DFT results

Ca$_3$ScSn$_{12}$ (P4/mmm) by r2SCAN => spectral extent of optical hyperbolicity 0.00 eV, mean imaginary part of the interband dielectric function from 800 to 2500 nm 82
La$_6$Zn$_5$Ga (Cmmm) by r2SCAN => spectral extent of optical hyperbolicity 0.00 eV, mean imaginary part of the interband dielectric function from 800 to 2500 nm 32
Pt$_3$Se$_2$ (R32) by r2SCAN => spectral extent of optical hyperbolicity 0.00 eV, mean imaginary part of the interband dielectric function from 800 to 2500 nm 41
Y$_3$Ru$_3$Zn (Cmcm) by r2SCAN => spectral extent of optical hyperbolicity 0.00 eV, mean imaginary part of the interband dielectric function from 800 to 2500 nm 38
Mg$_2$Ti$_4$CN (P-3m1) by r2SCAN => spectral extent of optical hyperbolicity 0.00 eV, mean imaginary part of the interband dielectric function from 800 to 2500 nm 26
HfTi$_2$IrAu$_2$Al$_3$ (Amm2) by r2SCAN => spectral extent of optical hyperbolicity 0.00 eV, mean imaginary part of the interband dielectric function from 800 to 2500 nm 34
ZnGa5Al (P4/mmm) by r2SCAN => spectral extent of optical hyperbolicity 0.00 eV, mean imaginary part of the interband dielectric function from 800 to 2500 nm 80
ScHfZr$_2$O (P4/mmm) by r2SCAN => spectral extent of optical hyperbolicity 0.00 eV, mean imaginary part of the interband dielectric function from 800 to 2500 nm 34
LaNi$_6$Ga$_6$ (Immm) by r2SCAN => spectral extent of optical hyperbolicity 0.00 eV, mean imaginary part of the interband dielectric function from 800 to 2500 nm 41
YRh$_2$Si (P6$_3$/mmc) by r2SCAN => spectral extent of optical hyperbolicity 0.00 eV, mean imaginary part of the interband dielectric function from 800 to 2500 nm 47
Ti$_5$TaNb$_2$ (Cm) by r2SCAN => spectral extent of optical hyperbolicity 0.00 eV, mean imaginary part of the interband dielectric function from 800 to 2500 nm 52
Sc$_2$Fe$_3$Al (P6$_3$/mmc) by r2SCAN => spectral extent of optical hyperbolicity 0.00 eV, mean imaginary part of the interband dielectric function from 800 to 2500 nm 46
TiTa$_4$W$_5$ (P4/mmm) by r2SCAN => spectral extent of optical hyperbolicity 0.00 eV, mean imaginary part of the interband dielectric function from 800 to 2500 nm 22
Mg$_5$Ag$_4$Zn (P4/mmm) by r2SCAN => spectral extent of optical hyperbolicity 0.00 eV, mean imaginary part of the interband dielectric function from 800 to 2500 nm 25
Ba$_4$MgAu$_3$ (Pmm2) by r2SCAN => spectral extent of optical hyperbolicity 0.00 eV, mean imaginary part of the interband dielectric function from 800 to 2500 nm 31
CaPtIn$_6$ (P4/mmm) by r2SCAN => spectral extent of optical hyperbolicity 0.00 eV, mean imaginary part of the interband dielectric function from 800 to 2500 nm 33
Cu$_4$Zn$_3$ (I4/mmm) by r2SCAN => spectral extent of optical hyperbolicity 0.00 eV, mean imaginary part of the interband dielectric function from 800 to 2500 nm 9.6
TiPdZn (P-3m1) by r2SCAN => spectral extent of optical hyperbolicity 0.00 eV, mean imaginary part of the interband dielectric function from 800 to 2500 nm 54
LaScZn4 (P6/mmm) by r2SCAN => spectral extent of optical hyperbolicity 0.00 eV, mean imaginary part of the interband dielectric function from 800 to 2500 nm 31
Y3NiPd2 (P21/m) by r2SCAN => spectral extent of optical hyperbolicity 0.00 eV, mean imaginary part of the interband dielectric function from 800 to 2500 nm 34
Sc$_5$InGa$_4$ (P4/mmm) by r2SCAN => spectral extent of optical hyperbolicity 0.00 eV, mean imaginary part of the interband dielectric function from 800 to 2500 nm 34
BaRhPdIn2 (P4/nmm) by r2SCAN => spectral extent of optical hyperbolicity 0.00 eV, mean imaginary part of the interband dielectric function from 800 to 2500 nm 33
SrPdAl$_3$ (Pnma) by r2SCAN => spectral extent of optical hyperbolicity 0.00 eV, mean imaginary part of the interband dielectric function from 800 to 2500 nm 38
SrPd$_2$Bi (R-3m) by r2SCAN+rVV10 => spectral extent of optical hyperbolicity 0.29 eV, mean imaginary part of the interband dielectric function from 800 to 2500 nm 17
Mg$_6$RhIn$_2$ (P-62m) by r2SCAN => spectral extent of optical hyperbolicity 0.00 eV, mean imaginary part of the interband dielectric function from 800 to 2500 nm 50
Ca$_3$Ga$_2$ (Immm) by r2SCAN => spectral extent of optical hyperbolicity 0.19 eV, mean imaginary part of the interband dielectric function from 800 to 2500 nm 22
InBi$_2$ (I4/mmm) by r2SCAN+rVV10 => spectral extent of optical hyperbolicity 0.23 eV, mean imaginary part of the interband dielectric function from 800 to 2500 nm 34
La$_5$Ni$_6$ (Cmmm) by r2SCAN => spectral extent of optical hyperbolicity 0.00 eV, mean imaginary part of the interband dielectric function from 800 to 2500 nm 35
RbPdTe (C2/m) by r2SCAN+rVV10 => spectral extent of optical hyperbolicity 1.66 eV, mean imaginary part of the interband dielectric function from 800 to 2500 nm 2.4
RhPd$_3$Sb$_2$ (Ibam) by r2SCAN => spectral extent of optical hyperbolicity 0.00 eV, mean imaginary part of the interband dielectric function from 800 to 2500 nm 35
GdSnGe (Cmcm) by r2SCAN => spectral extent of optical hyperbolicity 0.00 eV, mean imaginary part of the interband dielectric function from 800 to 2500 nm 28
Hf$_3$Cu (P4/mmm) by r2SCAN => spectral extent of optical hyperbolicity 0.00 eV, mean imaginary part of the interband dielectric function from 800 to 2500 nm 46